Computed values

HSE06 on r2SCAN+rVV10 geometries run on Pca2_1 Hf0.5Zr0.5O2 (010) slab in vacuum (4 cation layers), P along c, Hf and Zr ordered on alternate planes, F substituted for 2 O per 27 Å² on each face, 2 F per O removed (remark: not checked against measurements; the bare film is only metastable; it may have no barrier to the lower form; only metastable) finished: energy change from the bare film (per O replaced by 2 F, taking up HF and giving off H2O, negative if favorable) = -2.296 eV, change in ionisation energy from the bare film (from the bulk band edge, mean of both faces) = 1.22 eV
r2SCAN+rVV10 run on unsupported (100) nanosheet comprising 6 cationic layers of c-ZrO2 (Fm-3m), 2 H2O adsorbed on each surface per 26 Å² cell (remark: this method missed its lab check; the film left that phase as it relaxed, and what it became depends on the search; the bare film was held to its symmetry) finished: energy change from the bare film (per H2O taken up, negative if favorable) = -2.510 eV
r2SCAN on r2SCAN+rVV10 geometries run on Pca2_1 HfO2 (100) slab in vacuum (6 cation layers), polar axis along c, 3 H2O adsorbed on each surface per 25 Å² cell (remark: the same calculation in r2SCAN+rVV10 missed its lab check; the bare film is only metastable) finished: energy change from the bare film (per H2O taken up, negative if favorable) = -1.178 eV
r2SCAN+rVV10 run on substrate-free film of 6 cation layers cut parallel to (0001) from a wurtzite-type ZnO crystal (P63mc), 2×2 periodicity, ion pairs adsorbed at 2 per 36 Å², OH⁻ on the positive side and H⁺ on the negative side (remark: not checked against measurements; the bare film is only metastable) finished: energy change from the bare film (per pair of charges put on the faces, taking up H2O, negative if favorable) = -3.107 eV